At the r²SCAN+U level, orthorhombic bismuth chromium oxide (BiCrO3) in Pnma shows a formation energy of -1.9 eV/atom.

At the DFT (r2SCAN) level, rhombohedral B11 Mg6 N2 in R-3m shows a formation energy of -0.3 eV/atom.

According to r²SCANh, PtGeP2 in Pbcn has a formation energy of -0.5 eV/atom.

According to r²SCAN+rVV10, rhombohedral indium iridium sulfide (In7Ir9S24) in R3 has a formation energy of -0.6 eV/atom.

According to r²SCAN+rVV10, rhombohedral Co5 Ge5 Hf3 Li3 Ta2 in R3m has a formation energy of -0.5 eV/atom.

According to rev-vdW-DF2, AlSb(BO3)2 in C2 has a formation energy of -2.4 eV/atom.

At the r²SCAN+U level, TlFeO3 in Pnma shows a formation energy of -1.3 eV/atom.

According to PBE0, monoclinic Ba2 O16 Te7 in C2 has a formation energy of -1.3 eV/atom.